Computed values

## oxygen-vacancy–hydrogen complex near the interface of an amorphous HfO$_2$ film on amorphous InGaZn$_4$O$_7$, within non-crystalline InGaZn$_4$O$_7$, 0.6 Å from interface no. 1
DFT-r2SCAN results
remark: one site in one model; the defect moves or rebonds away from this site; a lower state of another sort isn't counted; a lower structure may be missing; the passivant doesn't stay bonded at the defect; a nearby site is lower; includes a wider rearrangement of the stack; its depth differs with its charge; not checked against measurements
binding energy (positive if bound) relative to interstitial H 5.8 Å into the amorphous InGaZn4O7 (Fermi level at the VBM of amorphous InGaZn4O7): 1.14 eV
binding energy (positive if bound) relative to interstitial H 5.8 Å into the amorphous InGaZn4O7 (Fermi level at the CBM of amorphous InGaZn4O7): 1.14 eV